First-principles data

Task: estimate the DD-PBE0 on HSE06 geometries result for the vacancy-beryllium pair (Va$_{\mathrm{Al}}$–Be$_{\mathrm{Al}}$) in w-AlN (charge -1, spin 3/2, about Cs symmetry, nucleus: Al with 4 N at 1.87 to 1.89 Å, 5.02 Å from the atom with the most spin) (remark: a state with opposed spins is lower; the ground state is unsure).
Answer: site spin magnetisation (Voronoi-cell integration) 0.004 electrons

Task: estimate the RPBE//rev-vdW-DF2 result for the reaction (Cp)* → cyclo[CCHCHCHCH]* + H* on Co/Si-terminated CoSi(100) precovered with 15.4 Si per nm² (1.17 nm² cell) (remark: the surface itself rearranges; the layer rearranges into a higher form than its reference, and a lower one may exist).
Answer: activation energy from the adsorbed reactant 1.74 eV, reverse activation barrier from the separately adsorbed products 1.40 eV and E$_{TS}$(covered) − E$_{TS}$(clean), both relative to the gas phase -0.09 eV

Q: What does r2SCAN+rVV10 give for the band of the symmetric Ti-Cl stretch of Cl bonded to Rh and Ti (one mode per cell) at the reacting site before the step TiCl3* → TiCl2* + Cl* (earlier: TiCl4 dissociates at its bond to Cl) on bare Rh(111) (1.0 nm² cell)?
A: The mean length of the bonds involved in the stretch is 2.314 Å, the axial component of the bond's Cartesian interatomic force constant is 7.8 eV/Å² and the portion of the band attributable to the stated motion is 68 %.

Task: estimate the ωB97M-V//PBE0-D3(BJ) result for the gas-phase reaction CH2CCHNH2 → CHCCHNH + H2 (remark: this method missed its lab check on main-group barriers).
Answer: enthalpy barrier at 298 K for one step 303.9 kJ mol⁻¹

Task: estimate the HSE result for Fe on Ga's site next to interstitial Be in wurtzite GaN (P63mc) (charge +1, spin 2, about Cs symmetry, nucleus: Ga with 4 N at 1.92 to 1.96 Å, 2.98 Å from the atom with the most spin, mean of 2 alike) (remark: the isotropic part lacks core polarization).
Answer: isotropic hyperfine parameter a(⁶⁹Ga) 9.14 MHz and ⁶⁹Ga anisotropic hyperfine parameter b (A∥ = a + 2b) 0.85 MHz

Task: estimate the r²SCAN result for an O atom (bonded to 2 In, 1 Ga and 1 Zn; to 1 In, 1 Ga and 1 Zn without the defect; 3.76 Å from the defect) at interstitial H (charge -1; as a hydroxyl; nearest metals Ga at 2.3 Å, Zn at 2.6 Å, Ga at 2.6 Å, In at 2.8 Å and In at 2.8 Å) in amorphous oxide with a metal composition of In:Ga:Zn = 2:1:3 (remark: such values missed their lab check; a learned potential made the glass; metals trap two of the electrons, and in HSE06 such forms are almost never as stable as charge +1; includes a lasting rearrangement of the glass).
Answer: ¹⁷O C_Q 1.23 MHz and asymmetry parameter of the nuclear quadrupole interaction 0.78

Q: What does RPBE on rescaled r2SCAN geometries give for a suspended (112)-oriented film, 0.68 nm in thickness, of tetragonal NbAs (No. 109) (6-atomic-layer slab with inequivalent surfaces, ordered N overlayer adsorbed on the Nb-terminated top at a coverage of 3.2 atoms nm⁻², current in the [11-1] direction at 300 K) (remark: not checked against measurements; functionals differ widely on its moments)?
A: The G$_{ball}$/W (ΔE$_F$ = -0.2 eV) is 1.31 G₀/nm, the G$_{ball}$/W (ΔE$_F$ = -0.1 eV) is 1.34 G₀/nm, the G$_{ball}$/W (ΔE$_F$ = +0.1 eV) is 2.57 G₀/nm and the G$_{ball}$/W (ΔE$_F$ = +0.2 eV) is 2.63 G₀/nm.

Q: What does TASK on r2SCAN geometries give for MgZnO$_2$ (Pmc2₁) with 6.25% Ge substitution for Zn (1.3×10²¹ cm⁻³) (ordered-alloy crystal, periodically repeated neutral dopant, fixed undoped r2SCAN cell, mirror-only (m) site, no spin–orbit coupling) (remark: not checked against measurements; another form is close in energy, and other methods may prefer it)?
A: The theoretical mean position of the Ge s gap level above E$_{VBM}$ is 1.67 eV, the theoretical minimum energy of the Ge s in-gap band above the VBM is 1.64 eV, the theoretical upper limit of the Ge s impurity level in the bandgap, referenced to the VBM is 1.71 eV, the Ge s gap-state filling is 100 % and the Ge-atom weight of the Ge s gap level is 26 %.

Q: What does ωB97M-V//ωB97X-D3(BJ) give for the gas-phase reaction Ru(C2H5)Cp(CO)2 + Si(OH)(OSiH3)3 → Ru(C2H5)(OH)(CO)2 + Si(OSiH3)3(cyclo[CHCHCHCHCH]) (second reactant: a molecular model of a lone silanol; surface modeled: silica) (remark: not checked against measurements; another of the model's groups binds in the highest saddle, which may lie too low)?
A: The relative enthalpy ΔH of the singlet TS in step 2 of 2 at 298 K (separated reactants as zero) is 171.2 kJ mol⁻¹.

Q: What does ωB97M-V/C-PCM//B3LYP-D4 give for Ti–N bond cleavage in TiF$_3$-NH$_2$ (a cluster model of an oxidized titanium nitride surface) by H$_3$PO$_4$ in aqueous solution (3 added explicit waters, c(etchant) = 1 mol/L, via initial addition of the new group to the metal) (remark: this method missed its lab check; the metal has fewer neighbors than in many solids, so may react far more easily than its film; the metal may hold too few waters; ωB97M-V's barriers on metals are below measured ones)?
A: The Δ‡G at 25 °C (greatest increase from the reactants or any preceding local minimum) is 46.4 kJ mol⁻¹ and the log10 of the per-bond transition state theory rate in s⁻¹ at 25 °C in 1 M etchant is 4.7.

Task: estimate the PBEsol on rescaled r2SCAN geometries result for B trapped at a vacancy of Mo in MoP (P-6m2) (remark: not checked against measurements).
Answer: common logarithm of the vacancy content per matrix atom that puts half of the B in B–vacancy complexes at 100 °C -11.2, common logarithm of the vacancy content per matrix atom that puts half of the B in B–vacancy complexes at 400 °C -6.7 and common logarithm of the vacancy content per matrix atom that puts half of the B in B–vacancy complexes at 800 °C -4.6

Task: estimate the r2SCAN on r2SCAN+rVV10 geometries result for a Cl atom (bonded to Hf; Cl-Hf 2.33 Å) of intact adsorbed HfCl4 on unterminated 4H-SiC(11-20) surface (at a coverage of 0.93/nm²).
Answer: ground-state q$_{Bader}$(Cl) -0.59 e, q$_{Bader}$(Cl) with the core hole (hole charge included) 0.09 e and core-hole-induced increase in the adsorbate's Bader electron count (overestimates CT) 0.30

Task: estimate the HSE06 on r2SCAN+rVV10 geometries result for P42/nmc-phase ZrO$_2$ whose cation sites are 6.25% Ga and whose O sites are 1.56% vacant, the vacancies compensating the dopant (polar-phase (001) in-plane lattice, ε$_∥$ = -3%, this phase in its lowest-energy epitaxial orientation, single quasirandom Zr$_{30}$Ga$_2$O$_{63}$ supercell) (remark: not checked against measurements).
Answer: offset of the highest occupied level from that of the polar Pca2_1 film, aligned at the anions -0.17 eV and CBM position referenced to the CBM of the polar Pca21 film, using anion alignment -0.04 eV

Q: What does r2SCAN+rVV10//rev-vdW-DF2 give for O$_3$(ads) on C$_2$H$_5$-precovered Ru(0001) with a C$_2$H$_5$ areal density of 4.9 × 10^14 cm⁻² (surface cell area 1.02 nm²) (remark: the same calculation in rev-vdW-DF2 missed its lab check on clean surfaces; includes a transfer of charge that depends on the cell, and is probably overstated; an adsorbed state may be short-lived; only a state on top of the layer, and a chemisorbed one may have been missed; it may split as it lands; the layer has a lower arrangement that the search missed; the search may have missed a lower arrangement of the layer)?
A: The energy of adsorption (negative = exothermic) is -1.26 eV.

Task: estimate the r2SCAN+rVV10 result for rock salt-type ZnO:Li,In (25% Li, 25% In, relative to all cations) (σ = 0, single SQS configuration, Zn$_{24}$Li$_{12}$In$_{12}$O$_{48}$).
Answer: ECN of O 5.8 and d$_{mean}$(O), bond length 2.154 Å

Task: estimate the r2SCAN on r2SCAN+rVV10 geometries result for a surface O atom (bonded to 2 Hf; accepting an H bond from O; 0.7 Å below the adsorbate-free surface's top heavy atom) beside reacted O3 (split into HO2 (with H from the slab, on Hf) and H2NO (with NH2 from the slab, with no bond to the surface)) on amine-functionalized monoclinic HfO$_2$(001) bearing 3.8 bridging NH$_2$ and 3.8 bridging OH groups per square nanometer (at a coverage of 0.95/nm²) (remark: the surface is metastable, as it has a lower form; other products may be lower).
Answer: ground-state q$_{Bader}$(O) -1.27 e and q$_{Bader}$(O) with the core hole (hole charge included) -0.76 e

Q: What does ωB97X-D3(BJ) give for the vapor-phase conversion of SnCl$_2$ and SiH$_2$Cl$_2$ into SnHCl and SiHCl$_3$ by exchange of ligands?
A: The ΔS‡(298 K, 1 bar) relative to separated reactants on the singlet surface is -167.7 J/(mol K) and the ZPE(TS) − ΣZPE(isolated reactants) for the singlet path is 3.6 kJ mol⁻¹.

Q: What does rev-vdW-DF2 give for an ordered monolayer of the amine C12H27N (R-NH2 → RNH2*, R = dodecyl) on bare WC(0001), ending in W (molecules packed at 4.55 per nm², 1 to a cell) (remark: this kind of calculation missed its lab check; such tilts were far too large)?
A: The off-normal tilt of the molecular chains is 37 °.

Task: estimate the binary-encounter-Bethe (BEB) theory on G0W0 levels//ωB97X-D3(BJ) result for gaseous ReO3H (name: hydridotrioxorhenium) (remark: not checked against measurements).
Answer: total ionization cross section at an incident electron energy of 200 eV 7.80 Å², total ionization cross section at an incident electron energy of 500 eV 4.90 Å² and total ionization cross section at an incident electron energy of 1000 eV 3.06 Å²

Task: estimate the ωB97M-V//ωB97X-D3(BJ) result for the vapor-phase conversion of IrCl(CO)$_3$ and SiH(CH$_3$)$_3$ into IrH(CO)$_3$ and SiCl(CH$_3$)$_3$ by exchange of ligands (remark: not checked against measurements).
Answer: heat of reaction ΔH at 298 K -47.4 kJ mol⁻¹, reaction Gibbs energy Δ$_r$G at 100 °C and 1 bar -49.8 kJ mol⁻¹, reaction Gibbs energy Δ$_r$G at 200 °C and 1 bar -50.8 kJ mol⁻¹, reaction Gibbs energy Δ$_r$G at 300 °C and 1 bar -51.9 kJ mol⁻¹ and reaction Gibbs energy Δ$_r$G at 400 °C and 1 bar -53.1 kJ mol⁻¹

Q: What does r2SCAN with HSE06 band edges give for a tungsten-on-silicon substitution in zircon-type ZrSiO$_4$ (optimal growth conditions for doping, W at -0.04 eV and Si at -3.04 eV on a chemical-potential scale where the pure elements are 0) (remark: not checked against measurements)?
A: The defect formation energy of the +2 charge state for E$_F$ at the valence band edge is -4.74 eV, the defect formation energy of the +1 charge state for E$_F$ at the valence band edge is -1.31 eV, the defect formation energy of the 0 charge state for E$_F$ at the valence band edge is 3.06 eV, the defect formation energy of the -1 charge state for E$_F$ at the valence band edge is 8.53 eV, the defect formation energy of the -2 charge state for E$_F$ at the valence band edge is 14.59 eV and the defect formation energy of the -3 charge state for E$_F$ at the valence band edge is 20.05 eV.

Q: What does HSE06 ΔSCF on r2SCAN+rVV10 geometries give for an O atom (bonded to H and O; donating an H bond to O) of intact adsorbed H2O2 on clean (-111) face of ZrO$_2$ in the monoclinic phase (at a coverage of 0.75/nm²) (remark: its lab check passed, but had no case like this; at best metastable, as a reacted form is lower; less sure, as electrons probably drifted into a level that the hole pulls down)?
A: The O 1s core ionization energy (relative to the vacuum level of the surface with no adsorbate, calibrated using one experimental peak) is 538.31 eV and the XPS chemical shift of O 1s from the substrate component is 3.13 eV.

Q: What does PBE0-D3(BJ)/SMD//B3LYP-D4 give for NH$_3$-promoted cleavage of the Si-O bond of Si(OH)$_3$-OPO(OH)$_2$ by water in aqueous solution (cluster model of phosphosilicate glass) (3 added explicit waters, c(etchant) = 1 mol/L, associative path instead of the lowest path located) (remark: this method missed its lab check)?
A: The Δ‡G at 25 °C (greatest increase from the reactants or any preceding local minimum) is 54.4 kJ mol⁻¹.

Task: estimate the result of a collision-limit estimate on r2SCAN-D4//PBE0-D3(BJ) for the gas-phase reaction MoCl4(NMe2) → MoCl4 + NMe2 (remark: not checked against measurements).
Answer: common logarithm of an upper bound on the high-pressure-limit rate constant in s⁻¹ at 200 °C -0.3